formula; symmetry; method; result
CsThS3; C2/m; r²SCAN+rVV10; "hole mass (along b) 1.8 m_e; hole mass (at 26° from the normal to the ab plane) 9.7 m_e"
Rb₄FeS₄; P4₂/nmc, No. 137; r²SCAN+rVV10; magnetisation 0.17 T
Zr₂FeGe; P2₁/m, No. 11; r2SCAN meta-GGA; elastic constant (C46) -6.0 GPa
Mg₄Pd₇Ga₆; Im3̄m, No. 229; r2SCAN meta-GGA; "reflectance (450 nm) 58 %; reflectance (550 nm) 67 %; reflectance (633 nm) 72 %; reflectance (650 nm) 72 %"